Formula & Symmetry & System & Method & Remark & Result \\
\hline
SrCa$_2$Te$_3$ & P$\bar{3}$m1, #164 & - & GGA-PBEsol & - & m$_e$* 0.34 m0 \\
TiWPt$_2$Si$_4$ & P4/mmm, #123 & neutral platinum vacancy defect ($\mathrm{v_{Pt}}$) (next to 2 Pt, 8 Si and 4 W), 32-atom supercell, elemental reference states & MACE-MPA-0 (machine-learned potential) & - & formation energy 1.08 eV \\
Au$_3$Ag$_2$ & P4/m, #83 & neutral silver vacancy defect ($\mathrm{v_{Ag}}$), 30-atom host supercell, Au-rich regime & HSE & doubtful: it includes the strain energy of another functional's geometry & formation energy 0.64 eV \\
Sn$_6$Ge$_9$Si & Cm, #8 & neutral interstitial tin ($\mathrm{Sn_{i}}$), 32-atom supercell, elemental reference states & HSE & doubtful: it includes the strain energy of another functional's geometry & formation energy 2.21 eV \\
MoReS$_2$Te$_2$ & P3m1, #156 & niobium-on-rhenium substitution ($\mathrm{Nb_{Re}}$) (site 1 of 2), on 1 of 6 sublattice sites & rVV10 & - & substitution energy E$_{sub}$ -3.29 eV \\
Hf$_3$S$_3$Se$_2$Te & P3m1, #156 & neutral sulfur-on-tellurium antisite defect ($\mathrm{S_{Te}}$), cell size N$_{atoms}$ = 36 & HSE06+D3(BJ) & - & DOS near E$_F$ (about ±0.4 eV) 0.059 states/eV per atom \\
rock-salt potassium hydride & - & rubidium-on-potassium substitution, 1 in 16 & r²SCAN & - & computed largest energy gap near the Fermi level 3.792 eV; computed gap between the highest occupied and lowest unoccupied levels 3.792 eV \\
Ba$_5$SrTiO$_8$ & Immm, #71 & - & HSE06+BSE & - & refractive index at λ = 589 nm from the Bethe–Salpeter equation 2.087 \\